Calculated properties

* Pb2CSn (space group Ama2), +0.5% biaxial strain in the (001) plane: HSE06 calculated energy band gap 0.00 eV
* Sc<sub>2</sub>Hf<sub>5</sub>ZrN<sub>8</sub> (space group I4/mmm, tetragonal), at 2 GPa: r²SCAN D(E) averaged from about 0.4 eV below to about 0.4 eV above E<sub>F</sub> 0.275 states/eV per atom
* TiTaO<sub>4</sub> (space group I-4m2, tetragonal): GGA-PBEsol magnetic moment per atom 0.12 μ_B/atom
* Mg<sub>3</sub>Ag<sub>2</sub>P<sub>2</sub>S (space group P4/mmm, tetragonal), at 4 GPa: GGA-PBEsol volume per atom 16.8 Å^3/atom
* LaSr3Pd (space group I4mm): r²SCAN second-order elastic constant C<sub>44</sub> 11.64 GPa, polycrystalline Poisson's ratio ν (Hill average) 0.250, polycrystalline longitudinal sound velocity 2.857 km/s, isotropic aggregate V<sub>S</sub> 1.649 km/s, Debye temperature Θ<sub>D</sub> from the average sound velocity 153.9 K
* MnIrNiAl (space group Pmmm, orthorhombic): LDA incompressibility 225 GPa
* InHF<sub>2</sub> (space group P6<sub>3</sub>/mmc, hexagonal): HSE06 second-order elastic constant C<sub>13</sub> 17.50 GPa, second-order elastic constant C<sub>33</sub> 26.74 GPa, second-order elastic constant C<sub>44</sub> 2.38 GPa, polycrystalline longitudinal sound velocity 2.746 km/s
* Ca<sub>3</sub>Ta<sub>2</sub>O<sub>3</sub>Te<sub>4</sub> (space group P6<sub>3</sub>, hexagonal): vdW-DF-cx calculated energy band gap 0.00 eV
* AgInGa<sub>5</sub> (space group P4/mmm, tetragonal), under biaxial strain of +2.4% in the (110) plane, other dimensions fixed: HSE06 calculated energy band gap 0.00 eV
* PbGe<sub>3</sub>Si<sub>14</sub>C<sub>2</sub> (space group Pm, monoclinic): PET-MAD-S 1.6 (machine-learned potential) volume per atom 19.5 Å^3/atom
* chalcopyrite CuAlS2 (space group I-42d): r²SCAN calculated energy band gap 2.30 eV [experimental value: band gap 3.49 eV (chalcopyrite)]
* fluorite TiO2 (space group Fm-3m): MS1 calculated energy band gap 1.77 eV [experimental value: TiO2 (phase not stated): band gap 3.0 eV (bulk)]
* Mg4PdHg2 (space group R-3m): HISS D(E) averaged from about 0.2 eV below to about 0.2 eV above E<sub>F</sub> 0.268 states/eV per atom
* AgW3 (space group Fm-3m): GGA-PBEsol D(E) averaged from about 0.2 eV below to about 0.2 eV above E<sub>F</sub> 1.186 states/eV per atom
* Co<sub>2</sub>NiPt<sub>3</sub> (space group P3m1, trigonal): MGGAC magnetic moment per atom 0.94 μ_B/atom
* In<sub>3</sub>GaAsSb<sub>3</sub> (space group R3m, rhombohedral), biaxially strained by +1.6% in the (10-10) plane: BEEF-vdW volume per atom 34.6 Å^3/atom